Computed values

Task: estimate the DFT-r2SCAN result for a neutral O vacancy (site 3 of 3) in KH3Cu2P2O8F2 (C2/m) (36-atom cell, from the pure elements).
Answer: formation enthalpy 4.04 eV

Task: estimate the DFT-HSE06 result for a neutral Sr vacancy (3-fold site) in Sr5Pd2Sn (Fmmm) (32-atom cell, from the pure elements) (remark: doubtful: it includes the strain energy of another functional's geometry).
Answer: formation enthalpy 1.33 eV

Task: estimate the DFT-PBEsol result for a neutral S vacancy defect in UAsS (#139) (30-atom cell, chemical potentials of the pure elements).
Answer: formation enthalpy 4.54 eV

Q: What does rev-vdW-DF2 give for an As atom occupying a S lattice site (3-fold site) in stibnite Sb₂S₃ (#62) (substitution level 1/24) (remark: doubtful: it includes the strain energy of another functional's geometry)?
A: The substitution energy E_sub is 1.62 eV.

Task: estimate the DFT-HSE06 result for a (010)-oriented film of AlCu (around 8 Å in thickness, indices relative to the ordered structure's axes, outermost Al exchanged for In).
Answer: electronic DOS in a window of about ±0.2 eV centered on the Fermi energy 0.322 states/eV per atom

Q: What does DFT-r2SCAN give for BaBi3 (C2/m)?
A: The volume per atom is 38.3 Å³/atom.

Q: What does DFT-r2SCAN give for a Zn atom occupying a Hg lattice site (site 1 of 2) in MgHgSe₂ (#1) (substitution level 1/8)?
A: The lattice parameter a is 4.039 Å, the cell length b is 6.683 Å, the unit-cell parameter c is 8.028 Å, the average of the 3 shortest interatomic distances from the doping site is 2.443 Å and the change in average atomic volume is -1.317 %.

Q: What does TM give for neutral antisite Ta on the In sublattice in Mn₂InTaO₆ (#146) (40-atom cell, chemical potentials of the pure elements) (remark: doubtful: it includes the strain energy of another functional's geometry)?
A: The formation enthalpy is 3.87 eV.

Task: estimate the DFT-PBEsol result for a neutral Mo vacancy defect (site 1 of 3) in WMo₇ (#166) (32-site supercell) (remark: doubtful).
Answer: electronic DOS in a window of about ±0.4 eV centered on the Fermi energy 0.604 states/eV per atom

Task: estimate the HISS+SOC result for the (001) facet of Sn₃AsTe₂ (#12) (t_film = 13.1 Å).
Answer: calculated bandgap energy 0.00 eV

Q: What does r²SCAN+SOC give for the (100) facet of Au₂Ag (#62) (t_film = 8.7 Å) (remark: doubtful: the k-mesh, or the interpolation on it, may be too coarse)?
A: The work function Φ is 4.62 eV.

Q: What does DFT-r2SCAN give for La₂Rh₂In (#127) (remark: doubtful)?
A: The electronic DOS in a window of about ±0.2 eV centered on the Fermi energy is 0.523 states/eV per atom.

Q: What does r²SCAN+rVV10 give for the (100) facet of CaNiCN (#129) (t_film = 8.6 Å)?
A: The electronic DOS in a window of about ±0.2 eV centered on the Fermi energy is 0.428 states/eV per atom.

Task: estimate the rev-vdW-DF2 result for a (110) film of Ru4RhAl5 (about 9 Å thick ({310} on the underlying cubic axes)).
Answer: electronic DOS in a window of about ±0.2 eV centered on the Fermi energy 0.859 states/eV per atom

Task: estimate the LC-ωPBE result for a Si atom occupying a Bi lattice site in Mg₂BiPO₆ (#63) (substitution level 1/4).
Answer: calculated largest spacing between adjacent energy levels near the Fermi level 8.262 eV, calculated energy gap between occupied and unoccupied states 8.262 eV, total magnetization of the cell 1 μ_B and largest local spin magnetic moment μ_spin 0.185 μ_B

Q: What does DD-PBE0 give for a Sr atom occupying a Ba lattice site in hexagonal perovskite BaNiO₃ (substitution level 1/6)?
A: The calculated largest spacing between adjacent energy levels near the Fermi level is 3.207 eV and the calculated energy gap between occupied and unoccupied states is 3.207 eV.

Q: What does HISS give for a neutral Zn vacancy defect (site 2 of 3) in Sr₂Au₃Zn₄Sn (#115) (30-site supercell)?
A: The electronic DOS in a window of about ±0.4 eV centered on the Fermi energy is 0.345 states/eV per atom.

Task: estimate the DFT-HSE06 result for the (0001) facet of Pd₃AuBi₆Sb₂ (#148) (t_film = 11.9 Å).
Answer: electronic DOS in a window of about ±0.2 eV centered on the Fermi energy 0.492 states/eV per atom

Task: estimate the DFT-r2SCAN result for a neutral Sn vacancy defect (site 1 of 2) in beta-LiSn (supercell size: 24 atoms, chemical potential limit: Li-rich).
Answer: formation enthalpy 0.36 eV

Q: What does DFT-PBEsol give for a neutral Nb vacancy defect in ZrTi₃NbN₅ (#160) (40-atom cell, chemical potentials of the pure elements)?
A: The formation enthalpy is 1.69 eV.

Task: estimate the DFT-r2SCAN result for Si substituting for Cu in stannite Cu2ZnGeS4 (I-42m) (1 in 10).
Answer: lattice parameter a 5.335 Å, unit-cell parameter c 10.74 Å, average of the 4 shortest interatomic distances from the doping site 2.150 Å and change in average atomic volume 3.195 %

Task: estimate the DFT-r2SCAN result for MgLaAu₂Zn₂ (#164).
Answer: electronic DOS in a window of about ±0.2 eV centered on the Fermi energy 0.561 states/eV per atom

Task: estimate the DFT-PBEsol result for Ca₄MgTeS₄ (#71) (remark: doubtful: the cell and its end members may not have kept one structure).
Answer: energy relative to the composition-weighted average of Ca₄MgS₅ and Ca₄MgTe₅ in their Immm forms 43.36 meV atom⁻¹

Task: estimate the DFT-HSE06 result for the (101) surface of Ti5AlPb2 (I4/mcm) (6.9 Å film).
Answer: work function Φ 3.71 eV